First-principles data

a-InGaZnO<sub>4</sub> at a low density of 5.24 g/cm³, O atom (of a hydroxyl; neighbours Ga at 1.86 Å (which has 4 O), Zn at 1.92 Å (4 O); H at 0.982 Å; 0.98 Å from the defect) at interstitial H (charge +1; as a hydroxyl; nearest metals Ga at 2.4 Å, Zn at 2.4 Å, In at 3.1 Å, Ga at 3.3 Å and Ga at 3.3 Å)
functional: r2SCAN with a full core hole
remark: such values missed their lab check; a learned potential made the glass
shift in the O K-edge absorption threshold with respect to the same atom without the defect: 1.79 eV
defect-induced shift of the same atom's O K-edge absorption centroid: 1.02 eV